Computed values

Compound & Space group & System & measured & Theory & Remark & Result \\
\hline
(010)-oriented ZnAgSr$_{2}$ surface & Amm2, no. 38 & 9.1 Å film & - & r2SCAN meta-GGA & - & γ$_{surf}$ 0.59 J/m^2 \\
Ag$_{2}$MgBa$_{4}$ & P6$_{3}$/mmc, no. 194 & - & - & DFT (PBEsol) & - & average DOS within approximately ±0.4 eV of the Fermi level 0.942 states/eV per atom \\
Pt$_{2}$ScSi$_{2}$ & P4/nmm, no. 129 & Ti replacing Sc (TiSc), 1 in 8 & - & DFT (PBEsol) & - & average DOS within approximately ±0.4 eV of the Fermi level 0.409 states/eV per atom \\
CoIr$_{6}$Ru$_{5}$ & Immm, no. 71 & - & - & r2SCAN meta-GGA & - & magnetization M 0.19 μB per atom \\
ScPd5Zn4 & P4/mmm & (110) surface, 6.7 Å film & - & DFT (PBEsol) & - & γ$_{surf}$ 1.28 J/m^2 \\
SnB$_{2}$TiO$_{6}$ & R-3, no. 148 & Bi replacing Ti (BiTi), 1 in 4 & - & DFT (PBEsol) & doubtful: the cells may differ in a second way, such as a distortion that only some of them made, so their differences needn't come from the stated change & energy of substitution 6.36 eV \\
(10-11)-oriented 4H-Ag surface & - & 11.4 Å film & Ag (Fm-3m): mean surface energy = 1.14 J/m² (crystal-vapour) & MS-PBEl & doubtful: it includes the strain energy of another functional's geometry & γ$_{surf}$ 0.89 J/m^2 \\
MgIr2O6 & P42/mnm & (001) surface, 18.5 Å film & - & HSE06 hybrid DFT & - & electron work function 6.39 eV \\